First-principles data

1. hexagonal CN2O2Y2 (P63/mmc): r2SCAN meta-GGA G_Hill 27.35 GPa, Hill Young's modulus EH 76.70 GPa, C11 194.6 GPa, C12 93.51 GPa, C13 88.59 GPa
2. monoclinic MnTe3 (P21/m): rev-vdW-DF2 magnetization M 0.56 Bohr magnetons per atom